DFT results

## Be2Zn3SeSTe3 in Pm
GLLB-SC results
hole conductivity effective mass (directional harmonic mean): 0.308 m0

## Hg2Al3InTe8 in C2
PBEsol+D3 results
hole conductivity effective mass (directional harmonic mean): 0.207 m0
mixing energy relative to HgAl2Te4 and HgIn2Te4 in the I-4 structure: 5.411 meV atom⁻¹

## Ge2Bi2Te5 in Cm
GGA-PBE results
remark: doubtful: the gap is so narrow that the bands may be inverted
hole conductivity effective mass (directional harmonic mean): 0.240 m0

## ordered Sn0.5Si0.25Ge0.25O2 in Pm
mBJ results
hole conductivity effective mass (directional harmonic mean): 2.056 m0

## ordered Cs0.25K0.75TlO in P1
GGA-PBEsol results
hole conductivity effective mass (directional harmonic mean): 1.866 m0
modulus of rigidity (Hill average): 11.70 GPa
E_VRH: 29.62 GPa
highest Gamma-point phonon wavenumber of the calculated cell: 356.8 cm⁻¹
mixing energy relative to KTlO and CsTlO in the C2/m structure: 10.82 meV atom⁻¹
Poisson's ratio νH in the Hill approximation: 0.266

## Ag3NbS4 in P-43m
GGA-PBEsol results
hole conductivity effective mass (directional harmonic mean): 0.708 m0
modulus of rigidity (Hill average): 14.62 GPa
E_VRH: 37.70 GPa
c11: 66.31 GPa
c12: 11.49 GPa
c44: 9.34 GPa

## Y4ScInN6 in Cm
LDA results
hole conductivity effective mass (directional harmonic mean): 0.559 m0

## Li2AgSb in Cmcm
GGA-PBE results
remark: doubtful: the gap is so narrow that the bands may be inverted
hole conductivity effective mass (directional harmonic mean): 0.141 m0

## Si2N2O in Cmc21
r²SCAN results
hole conductivity effective mass (directional harmonic mean): 2.384 m0

## FeOCl-type ZrNBr, freestanding sheet, 1L
LDA results
hole conductivity effective mass (directional harmonic mean): 0.443 m0

## Cs2SiCl6 in Fm-3m
GGA-PBEsol results
remark: doubtful
hole conductivity effective mass (directional harmonic mean): 2.062 m0

## Co2SbAsSe2 in P21
LDA results
hole conductivity effective mass (directional harmonic mean): 0.449 m0

## Na3AgO in Pm-3m
r²SCAN results
hole conductivity effective mass (directional harmonic mean): 0.332 m0

## In3AlGa2N6 in P31m
GGA-PBE results
hole conductivity effective mass (directional harmonic mean): 0.266 m0

## H4MnO2BrCl in Cm
GGA-PBE results
remark: doubtful
hole conductivity effective mass (directional harmonic mean): 1.985 m0

## ScBiAl2O6 in P42/mcm
LDA results
hole conductivity effective mass (directional harmonic mean): 0.874 m0